PBEsol on r²SCAN geometries gives Bi_i in amorphous W2N (relaxed from the largest voids, mean over sites) (remark: not checked against measurements; a learned potential made the glass) a solution energy (against bulk Bi) of 1.53 eV. transition-state theory on HSE06-D3(BJ)//r²SCAN+rVV10 gives the reaction Hf(NEtMe)4 → HfC12H32N4(H)* (in which the surface's O-H bond parts, with what it took from the surface in brackets; Hf(NEtMe)4 = tetrakis(ethylmethylamido)hafnium) at a full inhibitor layer of acetic acid (bound by AcOH + OH* → C2H3O2* + H2O; 6.7 per nm²), less one molecule per cell, on amorphous HfO2 surface with an OH density of 6.7 nm⁻² (1.19 nm² cell, gas at 10 Pa) (remark: not checked against measurements; crowded by its periodic images; one patch of a glass that a learned potential made; the product can fall back, so it assumes a further step that takes 1 s; with estimated vibrations) a log10 of the net rate per site in s⁻¹, ignoring competing reactions (150 °C) of -8.3, a log10 of the net rate per site in s⁻¹, ignoring competing reactions (250 °C) of -8.0 and a log10 of the net rate per site in s⁻¹, ignoring competing reactions (350 °C) of -8.2. r²SCAN ΔSCF on r²SCAN+rVV10 geometries predicts that a C atom (in C6H15InN; bonded to 3 H and N; one of 2 alike) of reacted (3-dimethylaminopropyl)dimethylindium (split into C6H15InN (on O) and CH3 (on In)) on bare non-crystalline InGaZnO4 (coverage 0.86 per nm²) (remark: its lab check passed, but had no case like this; one small patch, and a learned potential made the glass; other products may be lower) has a core-level C 1s binding energy (from the vacuum level of the adsorbate-free surface, calibrated to one measured line) of 291.68 eV. r²SCAN ΔSCF on r²SCAN+rVV10 geometries predicts that a surface N atom (bonded to 2 Si, and to Zn of the adsorbate; 0.2 Å below the adsorbate-free surface's top heavy atom; N-Si 1.63 to 1.74 Å, N-adsorbate Zn 2.17 Å) beside reacted ZnEt2 (split into C2H5Zn (on N and Si) and C2H5 (on Si)) on bare (0001) β-Si3N4 (coverage 0.67 per nm²) (remark: its lab check passed, but had no case like this; the surface is metastable, as it has a lower form; other products may be lower) has a core-level N 1s binding energy (from the vacuum level of the adsorbate-free surface, calibrated to one measured line) of 402.80 eV, a core-level N 1s binding-energy shift (relative to the substrate's own line) of 0.16 eV, an initial-state part of the N 1s shift (relative to the substrate's own line) of 0.54 eV and a final-state (screening) part of the N 1s shift (relative to the substrate's own line) of -0.38 eV. CCSD(T)//ωB97X-D3(BJ) gives the gas-phase dissociative electron attachment e⁻ + SnF(NH2) → Sn(NH2) + F⁻ (remark: not checked against measurements) a thermochemical threshold energy at 0 K of 1.91 eV. collision-limit rate theory on CCSD(T)//ωB97X-D3(BJ) predicts that ZrF4 + Al(CH3)3 → Zr(CH3)F3 + Al(CH3)2F (gas-phase ligand exchange) (remark: not checked against measurements; no saddle was found, and the real rate may be far lower; the pair may be trapped as a complex) has a log10 of an upper bound on the rate constant in cm³ molecule⁻¹ s⁻¹ (100 °C, high-pressure limit) of -10.3, a log10 of an upper bound on the rate constant in cm³ molecule⁻¹ s⁻¹ (200 °C, high-pressure limit) of -9.9, a log10 of an upper bound on the rate constant in cm³ molecule⁻¹ s⁻¹ (300 °C, high-pressure limit) of -9.7 and a log10 of an upper bound on the rate constant in cm³ molecule⁻¹ s⁻¹ (400 °C, high-pressure limit) of -9.6. rev-vdW-DF2//r²SCAN+rVV10 predicts that the reaction Sn* + F* + SiH4(g) → SnH* + SiH3F(g) at a top Sn atom (originally bonded to 5 O and 1 F) on fluorinated rutile SnO2(110) slab with 9.3 surface F per nm² (1.29 nm² cell) (remark: not checked against measurements; a state may be metastable; sensitive to the slab's thickness) has a reaction energy of the ligand's uptake of -0.77 eV. transition-state theory on optB88-vdW//r²SCAN+rVV10 predicts that the reaction HfCp(NMe2)3 → C11H22HfN3* + H* (by C-H scission; HfCp(NMe2)3 = (cyclopentadienyl)tris(dimethylamido)hafnium) at a full inhibitor layer of butylamine (bound by BuNH2 → C4H10N* + ½ H2; 6.1 per nm²) on bare W(110) surface (1.48 nm² cell, gas at 10 Pa) (remark: not checked against measurements; from a constrained structure, not a true saddle; the final products' energy is unknown; the inhibitors move aside, over an unknown barrier; with estimated vibrations) has a log10 of the net rate per site in s⁻¹, ignoring competing reactions (150 °C) of -95.7, a log10 of the net rate per site in s⁻¹, ignoring competing reactions (250 °C) of -78.8 and a log10 of the net rate per site in s⁻¹, ignoring competing reactions (350 °C) of -67.3. r²SCAN+rVV10 predicts that a free-standing (101) slab of tetragonal (P42/nmc) Hf0.5Zr0.5O2 with 5 cation layers (indexed on a 3.6 × 3.6 × 5.2 Å cell, Hf and Zr in alternate planes, bare) (remark: not checked against measurements) has a surface stress along the cell's 7.16 Å edge (positive if tensile) of 5.76 N/m, a surface stress perpendicular to the cell's 7.16 Å edge (positive if tensile) of 4.88 N/m and a magnitude of the shear surface stress along the cell's 7.16 Å edge of 0.02 N/m. DFT-PBEsol predicts that a 6-atom Mn cluster on monolayer h-BN (lowest form found, unreacted with the surface) (remark: the same calculation in r2SCAN+rVV10 missed its lab check; a cluster changed between flat and heaped in this method) has a binding energy per atom against isolated adatoms (positive if bound) of 2.02 eV, a binding energy per atom against free atoms (positive if bound) of 2.10 eV, an energy to split into adsorbed clusters of 4 and 2 atoms of 5.10 eV and an energy to split into adsorbed clusters of 3 and 3 atoms of 5.90 eV. one-shot HSE06 on r²SCAN+rVV10 orbitals and geometries gives a freestanding (011)-oriented ZrO2 thin film 8 cation layers thick, cut from the ferroelectric orthorhombic Pca2_1 phase (polar axis c, with 1 × (O replaced by NH) on each face per 38 Å² cell, faces named by its polarization as cut) (remark: not checked against measurements; the film left that phase as it relaxed, and what it became depends on the search) an excess energy per surface area (mean of both faces, relative to the crystal and free NH3 and H2O at 0 K) of 1.667 J/m² and an energy relative to the bulk monoclinic (P21/c) phase and free NH3 and H2O at 0 K of 554.3 meV per cation. r²SCAN + a Boltzmann size-effect model gives rock-salt SnAs ((111) top surface, current in that plane and perpendicular to [10-1], single crystal with fully diffuse surfaces) (remark: not checked against measurements; its bulk resistivity comes from a calculation that missed its lab check; the phonons aren't converged) a thin-film resistivity at 295 K (5 nm thick) of 22.7 μΩ cm, a thin-film resistivity at 295 K (10 nm thick) of 15.8 μΩ cm and a thin-film resistivity at 295 K (20 nm thick) of 12.4 μΩ cm. LAK on r²SCAN geometries predicts that a Zn atom (bonded to 4 O at 1.94 to 2.06 Å) in amorphous Ga-Zn oxide (Ga:Zn = 1:5) (defect-free, quenched sample 2) (remark: such values missed their lab check; a learned potential made the glass) has a quadrupole coupling C_Q of ⁶⁷Zn of 29.3 MHz. HSE06 on r²SCAN geometries predicts that silicon (space group Fd-3m) with a substitutional lead concentration of 1.5×10²¹ atoms/cm³ (3.12 at.%) (periodic array of neutral dopants, at the undoped r2SCAN lattice, no spin-orbit coupling) (remark: not checked against measurements) has a shift of the valence band edge on doping (aligned at the host's cores) of 0.120 eV, a spectral weight kept by the valence band edge of 91 %, a share of the valence band edge on Pb of 9.0 %, a shift of the conduction band edge on doping (aligned at the host's cores) of -0.015 eV, a spectral weight kept by the conduction band edge of 95 % and a share of the conduction band edge on Pb of 6.0 %. PBE0-D3(BJ)//ωB97X-D3(BJ) gives the gas-phase dissociative ionization e⁻ + Cu(PMe3) → Cu + PMe3⁺ + 2 e⁻ (remark: not checked against measurements) a thermochemical threshold energy at 0 K of 8.45 eV. transition-state theory on r²SCAN+rVV10 predicts that the reaction Si-N + H2O → Si-OH + H-N of one molecule with one Si-N bond in a-SiN:H ([H] = 20 at.%, cell composition Si44N62H26) (at one 1.79 Å bond picked for a low transition state and for a low product, with the attacked Si bonded to 1 H and 3 N, and the leaving N to 1 H and 2 Si at angles of 109° and 136° to the bond) (remark: not checked against measurements; the glass is a bond-switching model; no tunnelling or back reaction) has a log10 of the prefactor in s⁻¹ (including the zero-point term, 25 °C) of 13.5, a log10 of the rate constant in s⁻¹ (once the molecule is beside the bond, 400 °C) of 8.0, a log10 of the prefactor in s⁻¹ (including the zero-point term, 400 °C) of 12.8, a log10 of the rate constant in s⁻¹ (once the molecule is beside the bond, 900 °C) of 9.8 and a log10 of the prefactor in s⁻¹ (including the zero-point term, 900 °C) of 12.6.